DFT results

Ta2Mo2CN3 in P3m1, W substituting for Mo (next to 3 C and 3 N), 25% W / TPSS / electronic DOS in a window of about ±0.4 eV centered on the Fermi energy 0.322 states/eV per atom
CoPdNi2 in Cm / r2SCAN meta-GGA / electronic DOS in a window of about ±0.4 eV centered on the Fermi energy 1.052 states/eV per atom / DOS spin polarization near EF -67.39 % / largest local magnetic moment (spin contribution) 2.077 μ_B
MgScZr in P4/nmm, neutral point defect O_i, calculated in a cell of 24 atoms / HSE06 hybrid DFT / electronic DOS in a window of about ±0.4 eV centered on the Fermi energy 0.666 states/eV per atom
CoNi2InSb in P-6m2, point defect Sn_In, 1 of 6 replaced / r2SCAN meta-GGA (remark: doubtful: the cells may be in different spin or electronic states, so their differences needn't come from the stated change) / electronic DOS in a window of about ±0.4 eV centered on the Fermi energy 0.706 states/eV per atom